DFT results

1. rhombohedral BaTiO3 [R3m], Ag on Ti's site: DFT-HSE06 minimum Ag–O interatomic distance in charge state +1 1.99 angstrom, off-center distance of the Ag dopant, charge state +1 0.19 angstrom, minimum Ag–O interatomic distance in charge state -1 2.12 angstrom, off-center distance of the Ag dopant, charge state -1 0.15 angstrom, minimum Ag–O interatomic distance in charge state -2 2.14 angstrom, off-center distance of the Ag dopant, charge state -2 0.13 angstrom
2. rhombohedral PZT 50/50 (Pb2ZrTiO6) [R3m, #160], Ag_Zr: DFT-HSE06 minimum Ag–O interatomic distance in charge state -3 2.12 angstrom, off-center distance of the Ag dopant, charge state -3 0.52 angstrom
3. ceria (CeO2) [Fm-3m], Ag on Ce's site: DFT-HSE06 minimum Ag–O interatomic distance in charge state +4 1.94 angstrom, off-center distance of the Ag dopant, charge state +4 0.88 angstrom, minimum Ag–O interatomic distance in charge state +2 1.96 angstrom, off-center distance of the Ag dopant, charge state +2 1.14 angstrom, minimum Ag–O interatomic distance in charge state -1 1.97 angstrom, off-center distance of the Ag dopant, charge state -1 1.08 angstrom
4. HfZrO4 [P-1], Ag on Hf's site, an ordered alloy: DFT-HSE06 minimum Ag–O interatomic distance in charge state -3 2.26 angstrom, off-center distance of the Ag dopant, charge state -3 0.11 angstrom